formula	symmetry	functional	result
La-Pt-Ag compound La4Pt2Ag5	P2/m	DFT-r2SCAN	interband ε2 (3 eV) 8.5; interband ε2 (5 eV) 6.7
Cr-Rh compound Cr3Rh	Pm-3n	DFT-r2SCAN	interband ε2 (0.5 eV) 110; interband ε2 (0.75 eV) 63; interband ε2 (1 eV) 50; interband ε2 (1.25 eV) 34; interband ε2 (1.5 eV) 36; interband ε2 (2 eV) 29
thulium nickel silicide Tm2Ni3Si5	Ibam	DFT-r2SCAN	interband ε2 (0.5 eV) 61; interband ε2 (0.75 eV) 46; interband ε2 (1 eV) 36; interband ε2 (1.25 eV) 27; interband ε2 (1.5 eV) 21; interband ε2 (2 eV) 17
GaBi	Cmcm	r2SCAN+rVV10	interband ε2 (3 eV) 7.7; interband ε2 (5 eV) 3.1
scandium gallium aluminum nitride Sc4GaAlN2	P-6m2	DFT-r2SCAN	interband ε2 (0.5 eV) 24; interband ε2 (0.75 eV) 30; interband ε2 (1 eV) 18; interband ε2 (1.25 eV) 12; interband ε2 (1.5 eV) 12; interband ε2 (2 eV) 12
Ni3Bi2	P-3m1	r2SCAN+rVV10	interband ε2 (0.5 eV) 76; interband ε2 (0.75 eV) 42; interband ε2 (1 eV) 36; interband ε2 (1.25 eV) 25; interband ε2 (1.5 eV) 19; interband ε2 (2 eV) 15
Ba-Ir-Sn compound Ba3Ir4Sn4	I-43m	DFT-r2SCAN	interband ε2 (0.5 eV) 41; interband ε2 (0.75 eV) 18; interband ε2 (1 eV) 8.1; interband ε2 (1.25 eV) 19; interband ε2 (1.5 eV) 17; interband ε2 (2 eV) 17
Mg3Ir2Cu	Cmmm	DFT-r2SCAN	interband ε2 (0.5 eV) 34; interband ε2 (0.75 eV) 47; interband ε2 (1 eV) 41; interband ε2 (1.25 eV) 32; interband ε2 (1.5 eV) 27; interband ε2 (2 eV) 17